First-principles data

With r2SCAN meta-GGA, we obtain for a neutral V vacancy in Ta2VC3 [I4/mmm] (30-atom cell, from the pure elements) a defect formation enthalpy ΔH_f of 3.24 eV.
Calculations on the neutral V_O defect (site 3 of 3) in HfSr₂O₄ [P4₂/ncm] (28-atom cell, from the pure elements) with DFT (PBE) (remark: doubtful: it includes the strain energy of another functional's geometry) yield a defect formation enthalpy ΔH_f of 6.67 eV.